First-principles data

| formula | symmetry | functional | ω_p [eV] | r.m.s. Fermi speed [×10⁵ m/s] | ρ·λ [×10⁻¹⁶ Ω m²] | plasma frequency along the direction where it is lowest [eV] | maximum plasma frequency [eV] | resistivity scaling figure of merit ρλ for the best axis [×10⁻¹⁶ Ω m²] |
|---|---|---|---|---|---|---|---|---|
| SrIn₆Sn | Cmmm, No. 65 | DFT (r2SCAN) | 6.19 | 9.56 | 13.1 | 5.94 | 6.61 | 11.2 |
| La2Au3In5 | Cmc21 | DFT (r2SCAN) | 3.11 | 4.60 | 25.0 | 2.19 | 3.84 | 17.0 |
| Pd₁₄GaGe | Amm2, No. 38 | DFT (r2SCAN) | 3.32 | 2.39 | 12.6 | 3.02 | 3.61 | 11.2 |
| CaInSn | P6₃/mmc, No. 194 | DFT (r2SCAN) | 1.55 | 4.84 | 105 | 1.54 | 1.57 | 104 |
| Y₃Zn₂ | P4/mbm, No. 127 | DFT (r2SCAN) | 2.27 | 3.41 | 33.8 | 1.63 | 3.19 | 18.4 |
| GeVO2 | C2/m | r²SCAN+U | 5.50 | 10.5 | 17.6 | 1.10 | 6.86 | 11.7 |
| ScMgTl₂ | P4/mmm, No. 123 | DFT (r2SCAN) | 5.20 | 8.19 | 15.8 | 5.07 | 5.26 | 15.7 |
| Nb₂P | Pnma, No. 62 | DFT (r2SCAN) | 4.27 | 4.66 | 13.5 | 3.83 | 4.98 | 10.5 |